Ag$_2$HgGeS$_2$Te$_2$ (Fmm2)
functional: HISS
remark: doubtful
calculated band gap E$_g$: 0.79 eV

LiSc2TaO6 (P21/c)
functional: AK13
calculated band gap E$_g$: 4.42 eV

Ta-Zr compound Ta$_5$Zr (Cmmm)
functional: HSE12s
calculated band gap E$_g$: 0.00 eV

Rb2PdF2I2 (Pmm2)
functional: HSE06 hybrid DFT
calculated band gap E$_g$: 1.77 eV

Ca$_2$HfSnO$_6$ (calcium hafnium tin oxide) (C2/m)
functional: PBEsol0
calculated band gap E$_g$: 6.55 eV

Ti-Cu compound Ti$_3$Cu$_4$ (I4/mmm), +2% biaxial strain parallel to (001), zero out-of-plane strain
functional: HSE06 hybrid DFT
calculated band gap E$_g$: 0.00 eV

Mg2SeTe (P3m1), +2.25% shear strain between [0001] and [1-100]
functional: DFT (PBEsol)
calculated band gap E$_g$: 1.70 eV

Mg-Zn compound Mg$_5$Zn (P$\bar{6}$2m)
functional: HSE06 hybrid DFT
calculated band gap E$_g$: 0.00 eV

Ta-Ni-Al compound TaNi$_2$Al (Fm$\bar{3}$m), under biaxial strain of -0.5% in the (001) plane
functional: PBEsol+DMFT
calculated band gap E$_g$: 0.00 eV
experiment: unstrained TaNi2Al (Heusler, Fm-3m): band gap 0 eV (a metal, no gap)

wurtzite BP, +1.6% [0001] uniaxial strain
functional: r2SCAN meta-GGA
calculated band gap E$_g$: 1.21 eV
experiment: unstrained BP (F-43m): band gap 2.0 eV (298 K)

K2Li4BiAs (Pmm2)
functional: HSE06 hybrid DFT
calculated band gap E$_g$: 0.83 eV

Tl$_4$SbPBi$_2$ (I$\bar{4}$)
functional: HSE06 hybrid DFT
calculated band gap E$_g$: 0.00 eV